Calculated properties

When the (11-20) surface of delafossite CuYO2 [R-3m] (3.5 Å film) is calculated with r2SCAN+rVV10, the ionization energy is 4.91 eV. When monoclinic NbZr3Hf2N6 [#10] is calculated with r²SCAN, the density of states within about 0.4 eV of the Fermi level is 0.308 states/eV per atom.